DFT results

PBEsol ΔSCF on r2SCAN+rVV10 geometries gives a surface Mo atom (bonded to 10 Mo, and to O of the adsorbate; 1.2 Å below the adsorbate-free surface's top heavy atom) beside reacted Si(OEt)4 (split into C6H15O3Si (on Mo and O) and C2H5O (on Mo)) on Mo(110), with half a layer of O in threefold hollows (2×1) (coverage 0.89 per nm²) (remark: its lab check passed, but had no case like this; other products may be lower) a Mo 3d5/2 core-level binding energy (CLBE, Fermi-level reference, aligned to one measured peak) of 227.81 eV and a XPS chemical shift of Mo 3d5/2 from the substrate component of -0.09 eV.
HSE06 ΔSCF on r2SCAN+rVV10 geometries gives a Mo atom (bonded to 2 O and 2 Cl, and to O of the surface) of intact adsorbed MoO2Cl2 on hydroxylated wurtzite ZnO(0001), with 5.6 bridging OH per nm² (coverage 0.92 per nm²) (remark: its lab check passed, but had no case like this; the slab has an unscreened polarization field; partly dissociated, with a bond stretched by over 18%; the slab's own field lowers the top's lines by roughly 0.2 eV against the substrate's; its calibration, in a metal, may not carry over; a bond of the surface opens; less sure, as electrons probably drifted into a level that the hole pulls down; functionals disagree widely; less sure for a transition metal in a compound) a Mo 3d5/2 BE (vs. E_vac of the adsorbate-free surface, one-point calibration to experiment) of 236.22 eV.
PBEsol ΔSCF on r2SCAN+rVV10 geometries predicts that a Mo atom (in Cl3HMoO; bonded to O and 3 Cl, and to O of the surface) of the adsorbed product of the step O-MoCl4* + H2O → O-MoCl3(OH)* + HCl (earlier: MoCl5 binds at O-H and loses Cl as HCl) on α-cristobalite SiO2(101) slab with single (Q3) silanols at a coverage of 4.9 nm⁻² (0.61 nm⁻² coverage) (remark: its lab check passed, but had no case like this; its calibration, in a metal, may not carry over; the product may have lower forms; about the mean of a spin-split line; functionals disagree widely; less sure for a transition metal in a compound) has a Mo 3d5/2 BE (vs. E_vac of the adsorbate-free surface, one-point calibration to experiment) of 237.80 eV.
HSE06 ΔSCF on r2SCAN+rVV10 geometries gives a Mo atom (in C5MoO5; bonded to 5 C, and to Si of the surface) of reacted Mo(CO)6 (split into C5MoO5 (on Si) and CO (on Si)) on bare Si(100) p(2×2) surface with tilted dimers (0.85 nm⁻² coverage) (remark: its lab check passed, but had no case like this; its calibration, in a metal, may not carry over; other products may be lower; less sure for a transition metal in a compound) a Mo 3d5/2 BE (vs. E_vac of the adsorbate-free surface, one-point calibration to experiment) of 233.46 eV.
PBEsol ΔSCF on r2SCAN geometries predicts that a Mo atom (bonded to 2 O at 2.06 to 2.21 Å and 8 Mo at 2.61 to 3.29 Å; in the electrode's outer plane) in a stack of Mo(110)/a-Al2O3/Mo(110) stack with 6.2 extra O atoms per nm² (remark: atoms' shifts narrowly missed their lab check; one small model of the interface; the stack has a lower, rebuilt form) has a Mo 3d5/2 core-electron binding energy (CEBE) from the Fermi level, with one-line calibration to experiment of 228.36 eV, a relative Mo 3d binding energy (mean line inside the electrode set to zero) of 0.23 eV, an initial-state ΔBE(Mo 3d) vs. mean line in the electrode interior of 0.32 eV and a final-state (screening) contribution to the Mo 3d binding-energy shift, referenced to the electrode-interior average of -0.09 eV.
RPBE ΔSCF on r2SCAN+rVV10 geometries gives a Mo atom (in Cl4Mo; bonded to 4 Cl, and to N of the surface) of the adsorbed product of the step MoCl5 → MoCl4* + Cl* on clean TiN(100) slab (0.86 nm⁻² coverage) (remark: its lab check passed, but had no case like this; its calibration, in a metal, may not carry over; the product may have lower forms; about the mean of a spin-split line; less sure for a transition metal in a compound) a Mo 3d5/2 core-level binding energy (CLBE, Fermi-level reference, aligned to one measured peak) of 228.17 eV.